Calculated properties

Q: What does HSE06 give for Zn₂CdMg₅O₈ (space group P4/mmm)?
A: The formation energy from the elements is -2.2 eV atom⁻¹.

Q: What does r2SCAN+D3(BJ) give for Zn₂MgSe₃ (space group P4̄m2)?
A: The formation energy from the elements is -1.0 eV atom⁻¹.

Q: What does r2SCAN+SOC give for In₂Ru₂YC (space group P4/mmm)?
A: The formation energy from the elements is -0.2 eV atom⁻¹.

Task: estimate the PET-OMAD-S (machine-learned potential) result for Ge₃Al₅ (space group Cmmm).
Answer: formation energy from the elements 0.1 eV atom⁻¹

Q: What does PBEsol+D3(BJ) give for Cu2ZnGeTe4 (space group I-42m) (remark: doubtful: it includes the strain energy of another functional's geometry)?
A: The formation energy from the elements is 0.0 eV atom⁻¹.

Task: estimate the SG4 result for Au₂Ca (space group Imma).
Answer: formation energy from the elements -0.6 eV atom⁻¹

Q: What does rev-vdW-DF2 give for Cu₃MgB (space group Amm2) (remark: doubtful: it includes the strain energy of another functional's geometry)?
A: The formation energy from the elements is 0.2 eV atom⁻¹.

Task: estimate the BEEF-vdW result for Al₄InAsSb₄ (space group R3m).
Answer: formation energy from the elements -0.2 eV atom⁻¹